Computed values

Ba3Mg4La (space group P4/mmm), Y substituting for La, 1 in 4 by SevenNet-l3i5 (machine-learned potential) → substitution energy -0.03 eV
InAl5As5Sb (space group Pm), selenium on the arsenic site (site 2 of 5), 1 of 20 replaced by HSE06 → substitution energy 0.62 eV